Simulation summary

one oxygen atom introduced into the amorphous Ti$_{42}$Si$_{8}$N$_{50}$ structure, in one cell, at the highest saddle of the easiest endless path, with nearby atoms Ti 1.88, Ti 2.02, Si 2.25 Å away
functional: r2SCAN meta-GGA
remark: a learned potential made the glass
imaginary vibrational frequency of O in the fixed host (lowest of three modes): 323 cm⁻¹
frequency of the second-lowest of the three oxygen vibrational modes with the host held fixed: 337 1/cm
highest of the three O vibrational frequencies with host atoms fixed: 586 1/cm

one oxygen atom introduced into the amorphous Ta$_{4}$N structure, highest transition state along the easiest infinite diffusion path in a single cell, Ta neighbor distances 1.99/2.00/2.09 Å
functional: r2SCAN meta-GGA
remark: a learned potential made the glass
imaginary vibrational frequency of O in the fixed host (lowest of three modes): 202 cm⁻¹
frequency of the second-lowest of the three oxygen vibrational modes with the host held fixed: 473 1/cm
highest of the three O vibrational frequencies with host atoms fixed: 553 1/cm